We ran HSE06 hybrid DFT on a Si dangling bond (backed by two O and one Si) with added O near the interface of SiO2 on Si0.75Ge0.25(110) strained to Si (1.4 Å from interface 1 on the amorphous SiO<sub>2</sub> side) (remark: one site in one model; the site was built around H, so may be tight; a lower structure may be missing; the passivant also bonds to other atoms; not checked against measurements) and found that its binding energy of O relative to a free O atom (positive if bound), charge state -1 before and after binding is 8.39 eV, its binding energy relative to an isolated O atom (positive if bound) with the Fermi level at the valence band maximum of Si<sub>0.75</sub>Ge<sub>0.25</sub> is 6.81 eV, its BE w.r.t. free O atom (positive = bound, midgap E<sub>F</sub> in Si<sub>0.75</sub>Ge<sub>0.25</sub>) is 7.60 eV and its energy gain on capture of a neutral O atom from vacuum (Fermi level at the Si<sub>0.75</sub>Ge<sub>0.25</sub> conduction-band minimum, positive if exothermic) is 8.05 eV. We ran HISS on a vacant N site with O introduced at the defect near the boundary between Si<sub>2</sub>N<sub>2</sub>O and (001)-oriented Si (located in Si, interface 1 at a distance of 0.2 Å) (remark: one site in one model; includes a wider rearrangement of the stack; not checked against measurements) and found that its binding energy of O relative to a free O atom (positive if bound), charge state -1 before and after binding is 7.51 eV. When the O-decorated V_N near the interface between Si<sub>3</sub>N<sub>4</sub> and the polar GaN surfaces (interface 1 (Si<sub>3</sub>N<sub>4</sub> on Ga-polar GaN(0001)), 3.9 Å into the GaN) is calculated with HSE06 hybrid DFT (remark: one site in one model; not checked against measurements), the binding energy of O relative to a free O atom (positive if bound), charge state +1 before and after binding is 7.82 eV, the binding energy relative to an isolated O atom (positive if bound) with the Fermi level at the valence band maximum of GaN is 6.89 eV, the BE w.r.t. free O atom (positive = bound, midgap E<sub>F</sub> in GaN) is 7.82 eV and the energy gain on capture of a neutral O atom from vacuum (Fermi level at the GaN conduction-band minimum, positive if exothermic) is 7.32 eV. When a vacancy on an N site with O incorporated, near the interface of SiO<sub>2</sub> on Si<sub>3</sub>N<sub>4</sub> (0.7 Å from interface 1 on the amorphous Si<sub>3</sub>N<sub>4</sub> side) is calculated with r2SCAN meta-GGA (remark: one site in one model; the defect moves or rebonds away from this site; not checked against measurements), the binding energy of O relative to a free O atom (positive if bound), charge state +1 before and after binding is 8.12 eV, the binding energy E<sub>b</sub> referenced to an isolated O atom, positive for a bound state, for the Fermi level at the valence band maximum of amorphous Si<sub>3</sub>N<sub>4</sub> is 8.12 eV and the energy required to remove the O atom to a free atom, with the Fermi level at midgap of amorphous Si<sub>3</sub>N<sub>4</sub> is 8.12 eV.